DFT-r2SCAN gives a Zn atom (bonded to 4 O; 3.25 Å from the defect) at an O vacancy holding two H (charge 0; as two H on metals; the missing O was bonded to 3 In and 1 Ga; nearest metals Ga at 1.9 Å, In at 2.3 Å, In at 2.4 Å, In at 2.8 Å and In at 3.6 Å) in low-density a-InGaZnO$_{4}$ (ρ = 5.53 g/cm³) (remark: such values missed their lab check; a learned potential made the glass; includes a lasting rearrangement of the glass) a quadrupole coupling C_Q of ⁶⁷Zn of 23.1 MHz and a field-gradient asymmetry η of 0.83.
LAK on r2SCAN geometries predicts that a Zn atom (bonded to 5 O; 3.73 Å from the defect) at interstitial H (charge -1; as H on metal; nearest metals Ga at 1.7 Å, Zn at 1.7 Å, In at 3.0 Å, Ga at 3.0 Å and In at 3.2 Å) in amorphous In-Ga-Zn oxide (In:Ga:Zn = 2:2:1) (remark: such values missed their lab check; a learned potential made the glass; usually not the lowest form at this charge; includes a lasting rearrangement of the glass) has a quadrupole coupling C_Q of ⁶⁷Zn of 30.9 MHz.
HSE06 on r2SCAN geometries predicts that a Zn atom (bonded to 4 O at 1.93 to 2.25 Å) in a-InGaZnO (In:Ga:Zn = 1:1:4) (defect-free, quenched sample 2) (remark: such values missed their lab check; a learned potential made the glass) has a quadrupole coupling C_Q of ⁶⁷Zn of 28.0 MHz.
HSE06 on r2SCAN geometries predicts that a Zn atom (bonded to 4 O; 3.57 Å from the defect) at an O vacancy holding one H (charge +1; as H on metal; the missing O was bonded to 3 In and 1 Ga; nearest metals In at 2.0 Å, In at 2.2 Å, In at 2.3 Å, Ga at 2.8 Å and Zn at 3.2 Å) in a-InGaZnO (In:Ga:Zn = 3:1:2) (remark: such values missed their lab check; a learned potential made the glass) has a quadrupole coupling C_Q of ⁶⁷Zn of -13.2 MHz.
DFT-r2SCAN gives a Zn atom (bonded to 4 O; 2.69 Å from the defect) (the higher in coupling of 2 such) at an O vacancy holding one H (charge +1; as H on metal; the missing O was bonded to 2 In and 1 Zn; nearest metals Zn at 1.8 Å, In at 2.1 Å, Zn at 2.7 Å, In at 2.7 Å and Zn at 2.9 Å) in amorphous In-Zn oxide (In:Zn = 1:3) (remark: such values missed their lab check; a learned potential made the glass; includes a lasting rearrangement of the glass) a quadrupole coupling C_Q of ⁶⁷Zn of 15.8 MHz and a field-gradient asymmetry η of 0.55.
DFT-r2SCAN gives a Zn atom (neighbours O at 1.97, 2.03 and 2.11 Å; H at 1.64 Å; nearest metal Zn at 2.77 Å; 1.64 Å from the defect) at interstitial H (charge -1; as H on metal; nearest metals Zn at 1.6 Å, Zn at 1.9 Å, Zn at 2.6 Å, Ga at 2.8 Å and Zn at 3.2 Å) in a-InGaZnO (In:Ga:Zn = 1:1:2) (remark: such values missed their lab check; a learned potential made the glass; usually not the lowest form at this charge) a quadrupole coupling C_Q of ⁶⁷Zn of 44.0 MHz and a field-gradient asymmetry η of 0.28.
HSE06 on r2SCAN geometries predicts that a Zn atom (bonded to 5 O; 3.58 Å from the defect) at interstitial H (charge -1; as H on metal; nearest metals Zn at 1.6 Å, Zn at 1.7 Å, Ga at 2.8 Å, Zn at 3.3 Å and Ga at 3.3 Å) in a-InGaZnO (In:Ga:Zn = 2:1:2) (remark: such values missed their lab check; a learned potential made the glass; usually not the lowest form at this charge) has a quadrupole coupling C_Q of ⁶⁷Zn of -23.1 MHz.
r2SCAN with semicore states predicts that a Zn atom (bonded to 5 O at 2.07 to 2.39 Å) in amorphous GaZnO_x (Ga/Zn = 1/2) (defect-free, quenched sample 1) (remark: such values missed their lab check; a learned potential made the glass) has a quadrupole coupling C_Q of ⁶⁷Zn of 21.1 MHz.
HSE06 on r2SCAN geometries gives a Zn atom (bonded to 4 O; to 5 O without the defect; 3.89 Å from the defect) at an O vacancy holding two H (charge +2; as one H on metal and a hydroxyl; the missing O was bonded to 2 In and 1 Zn; nearest metals In at 2.0 Å, In at 2.1 Å, Zn at 2.3 Å, In at 3.2 Å and Zn at 3.3 Å) in amorphous In-Ga-Zn oxide (In:Ga:Zn = 5:1:3) (remark: such values missed their lab check; a learned potential made the glass; the sign means little, as η is near 1) a quadrupole coupling C_Q of ⁶⁷Zn of 20.3 MHz.
HSE06 on r2SCAN geometries predicts that a Zn atom (bonded to 4 O at 1.96 to 2.12 Å) in a-InGaZnO (In:Ga:Zn = 2:1:1) (defect-free, quenched sample 6) (remark: such values missed their lab check; a learned potential made the glass) has a quadrupole coupling C_Q of ⁶⁷Zn of -24.9 MHz.
HSE06 on r2SCAN geometries gives a Zn atom (bonded to 4 O at 1.89 to 2.09 Å) in amorphous In-Ga-Zn oxide (In:Ga:Zn = 1:3:6) (defect-free, quenched sample 3) (remark: such values missed their lab check; a learned potential made the glass) a quadrupole coupling C_Q of ⁶⁷Zn of 30.3 MHz.
LAK on r2SCAN geometries predicts that a Zn atom (bonded to 4 O; 4.00 Å from the defect) (the higher in coupling of 2 such) at an O vacancy holding one H (charge -1; as H on metal; the missing O was bonded to 1 Ga and 3 Zn; nearest metals Zn at 1.4 Å, Zn at 1.9 Å, Zn at 2.0 Å, Ga at 2.3 Å and Zn at 3.3 Å) in amorphous GaZnO_x (Ga/Zn = 1/5) (remark: such values missed their lab check; a learned potential made the glass; it may ionize in a larger cell; metals trap two of the electrons, and in HSE06 such forms are almost never as stable as charge +1) has a quadrupole coupling C_Q of ⁶⁷Zn of 27.6 MHz.
LAK on r2SCAN geometries gives a Zn atom (bonded to 5 O; 3.98 Å from the defect) at an O vacancy (charge 0; the missing O was bonded to 1 In, 1 Ga and 2 Zn; nearest metals Ga at 1.5 Å, In at 2.0 Å, Zn at 2.1 Å, Zn at 2.8 Å and Zn at 2.9 Å) in a-InGaZnO (In:Ga:Zn = 5:1:6) (remark: such values missed their lab check; a learned potential made the glass) a quadrupole coupling C_Q of ⁶⁷Zn of 17.3 MHz.
r2SCAN with semicore states gives a Zn atom (bonded to 4 O at 1.91 to 2.04 Å) in a-InGaZnO (In:Ga:Zn = 4:2:3) (defect-free, quenched sample 2) (remark: such values missed their lab check; a learned potential made the glass) a quadrupole coupling C_Q of ⁶⁷Zn of -19.2 MHz.